At the HSE06-D3(BJ)//r2SCAN+rVV10 level, the reaction O-TiBr3* + H2O → O-TiBr2(OH)* + HBr (co-reactant's ligand exchange; following O-H* + TiBr4 → O-TiBr3* + HBr; the grafted Ti is bonded to one O of the surface) on α-cristobalite SiO2(101) with 4.9 single silanols per nm² (1.63 nm² cell) (remark: r2SCAN+rVV10 missed its lab check on barriers) shows an intrinsic activation energy (adsorbed state to transition state) of 0.95 eV, an ETS relative to the separated reactants of -0.04 eV, an Ea,rev (from adsorbed products) of 0.30 eV and an overall energy barrier including desorption (largest rise from any state to a subsequent one) of 1.10 eV. At the r2SCAN+rVV10 level, the reaction Ga(CH3)2* + H* → GaCH3* + CH4(g) (elimination from an adsorbed fragment; the group's CH3 leaves with the other site's H) at neighbouring atoms of two dimers in one row (Ge-Ga(CH3)2 and Ge-H) on silicon (001)-2x1 passivated with hydrogen except at the sites involved (cell area 2.36 nm²) (remark: not checked against measurements) shows a barrier height ΔE‡ of 1.58 eV and an Ea,rev (from adsorbed products) of 1.60 eV. According to HSE06-D3(BJ)//r2SCAN+rVV10, the reaction N-H* + N-Ti(NMe2)3* → (N)2Ti(NMe2)2* + HNMe2 (later ligand exchange; following N-H* + Ti(NMe2)4 → N-Ti(NMe2)3* + HNMe2; the grafted Ti is bonded to one NH of the surface) on β-Si3N4(0001) surface with 6.0 NH2/nm² and 6.0 NH/nm² (cell area 1.50 nm²) (remark: r2SCAN+rVV10 missed its lab check on barriers; may be largely strain) has a barrier height ΔE‡ of 1.24 eV and an Ea,rev (from adsorbed products) of 1.03 eV. At the r2SCAN+rVV10 level, the reaction Si3H8(g) → Si3H7* + H* (dissociative adsorption) at the two atoms of one dimer (bare Ge and bare Ge) on otherwise H-covered Ge(001)-2×1 (2.56 nm² cell) (remark: this method missed its lab check on barriers) shows a ΔE‡ (from the adsorbed state) of 0.39 eV, a transition state energy with respect to the isolated reactants of -0.20 eV, an activation energy for the back reaction of 1.79 eV and an overall activation energy, largest rise from any state to a later one of 0.39 eV. According to rev-vdW-DF2//r2SCAN+rVV10, the etch step (*Si)2(*SiBr)SiBr + H2O(g) + H2O(g) → (*Si)2(*SiBr)Si(OH) + HBr(g) + H2O(g) (H2O replacing Br, with a second H2O as the proton's relay) on Br-terminated Si(100)-(2×1) (one Br per dimer atom) (cell area 1.18 nm²) (remark: r2SCAN+rVV10 missed its lab check on barriers) has a barrier height ΔE‡ above the adsorbed pre-reaction complex of 0.58 eV, a barrier height relative to the separated reactants of 0.01 eV, a reverse barrier height measured from the adsorbed product state of 0.59 eV and an overall energy barrier (largest increase from any state to a subsequent one, including desorption) of 0.75 eV. At the r2SCAN+rVV10 level, the ligand transfer F* + SiCl(CH3)3 → Cl* + SiF(CH3)3, which hands Cl to a top Hf atom (originally bonded to 5 F and 1 O) on amorphous HfO2 with 6.7 F per nm² (1.19 nm² cell) (remark: this method missed its lab check on barriers; one patch of a glass that a learned potential made; the barrier may be largely the molecule's release from another site; the surface is metastable, as it has a lower form) shows a barrier height measured from the adsorbed state of 1.01 eV, a TS energy relative to separated reactants of 0.11 eV and an Ea,rev (from the adsorbed products) of 0.94 eV. At the r2SCAN+rVV10 level, the etch step *Al + *OH + HF(g) + HF(g) → *Al-F + HF(g) + H2O(g) (HF turning OH into H2O, with a second HF as the proton's relay) on OH-terminated α-Al2O3(0001) (hydroxylated, 15.3 bridging groups per nm²) (1.37 nm² supercell) (remark: not checked against measurements; a barrierless path may exist; a higher saddle may lie on the way; a lower path may exist; a surface atom is also pulled from its site; the saddle covers only a later part of the step) shows a barrier height measured from the adsorbed state of 1.66 eV and a TS energy relative to separated reactants of -0.02 eV. According to HSE06-D3(BJ)//r2SCAN+rVV10, the reaction PH3(g) + Cl* → PH2* + HCl(g) (exchange with a surface group; the molecule's H atom bonds to the surface group's Cl atom, and the rest of the molecule stays on the surface) at a surface Ga atom at the trench's edge on otherwise clean GaAs(001)-β2(2×4) (a neighbouring As bears H, 2.55 nm² cell) (remark: not checked against measurements; a higher saddle may lie on the way; the barrier may be largely the molecule's release from another site) has a ΔE‡ (from the adsorbed state) of 2.16 eV, a transition state energy with respect to the isolated reactants of 1.06 eV and an activation energy of the reverse reaction starting from the adsorbed products of 0.46 eV. According to rev-vdW-DF2 on r2SCAN+rVV10 geometries, the reaction Ti-O + NH3 → Ti-NH2 + H-O of one molecule with one Ti-O bond in TiSi2O6 with an amorphous structure (at one typical 1.79 Å bond of the attacked TiO4 unit, leaving O attached to 1 Si and 1 Ti, its other bond at 129° to this one) (remark: barely checked against measurements; a learned potential made the glass; other bonds change too; probably about 0.2 eV too low, to judge by coupled cluster on molecules; the search is unsure in glasses with a metal; includes the molecule's move from another atom, where it may react more easily; the attacked bond doesn't fully break) has an activation barrier ΔE‡ referenced to the molecule's most stable precursor state at the bond of 2.15 eV. At the r2SCAN+rVV10 level, the reaction La-O + H2 → La-H + H-O of one molecule with one La-O bond in La2Si2O7 with an amorphous structure (single reaction site chosen for low ETS and low E_product, 2.36 Å bond, first shell of attacked La: 7 O, of leaving O: 3 La, θ at O = 109° and 110° relative to the bond) (remark: barely checked against measurements; a learned potential made the glass; probably about 0.2 eV too low, to judge by coupled cluster on molecules; the search is unsure in glasses with a metal; includes the molecule's move from another atom, where it may react more easily; the attacked bond doesn't fully break) shows an activation barrier ΔE‡ referenced to the molecule's most stable precursor state at the bond of 0.32 eV.